Computed values

## MgRh2Si in P4/mmm, neutral Mg vacancy, 32-atom cell
PBEsol results
density of states within about 0.4 eV of the Fermi energy: 0.325 states/eV per atom

## CaCu₇O₁₂ in #204
SOGGA results
density of states within about 0.4 eV of the Fermi energy: 0.597 states/eV per atom

## HfMn in #227, tantalum-on-hafnium substitution, 1 in 12
r²SCAN+rVV10 results
remark: doubtful: the run may have ended in a false, metastable or unconverged electronic or spin state
density of states within about 0.4 eV of the Fermi energy: 0.972 states/eV per atom
spin polarisation near the Fermi level: -37.57 %
net magnetic moment of the simulation cell (spin only): 25.73 μB
maximum atom-resolved spin moment: 3.244 μB

## Pt₂Sn₃ in #194, lutetium-on-tin substitution (10-fold site), 4.17% Lu
r2SCAN results
density of states within about 0.4 eV of the Fermi energy: 0.306 states/eV per atom

## CaAg₄P₂ in #136, neutral missing silver atom, 28-atom cell
r2SCAN results
density of states within about 0.4 eV of the Fermi energy: 0.172 states/eV per atom

## Ba₃Ag₈ in #71, palladium-on-silver substitution (site 3 of 4), 12.5% Pd
r2SCAN results
density of states within about 0.4 eV of the Fermi energy: 0.353 states/eV per atom

## ordered InAs₀.₄Sb₀.₆ in #12, neutral indium self-interstitial, 30-atom cell
PBEsol results
density of states within about 0.4 eV of the Fermi energy: 0.467 states/eV per atom

## RhPt in P4/nmm, neutral Rh-on-Pt antisite, 32-atom cell
HSE06 results
density of states within about 0.4 eV of the Fermi energy: 1.008 states/eV per atom

## Ba₂Ir₃O₉ in #197, strontium-on-barium substitution, 1 in 4
BEEF-vdW results
density of states within about 0.4 eV of the Fermi energy: 0.645 states/eV per atom

## TiWMn₄ in #216, zirconium-on-titanium substitution, 1 in 4
mBEEF results
density of states within about 0.4 eV of the Fermi energy: 1.306 states/eV per atom

## Ca₃Cu₇Zn₂ in #12
LDA results
density of states within about 0.4 eV of the Fermi energy: 0.469 states/eV per atom

## IrPtNi₂Al₄ in #8
LDA results
density of states within about 0.4 eV of the Fermi energy: 0.432 states/eV per atom

## TaMoN in #129, calcium-on-tantalum substitution, 1 in 8
WC results
density of states within about 0.4 eV of the Fermi energy: 0.291 states/eV per atom

## AlB2-type YSi₂, arsenic-on-silicon substitution, 6.25% As
BEEF-vdW results
density of states within about 0.4 eV of the Fermi energy: 0.504 states/eV per atom

## ordered Si₃.₅Ge₁.₅C₂ in #1, neutral interstitial lithium atom, 28-atom cell
LDA results
density of states within about 0.4 eV of the Fermi energy: 0.136 states/eV per atom

## BaPd₃Ga₂ in #191, neutral missing barium atom, 36-atom cell
HISS results
density of states within about 0.4 eV of the Fermi energy: 0.236 states/eV per atom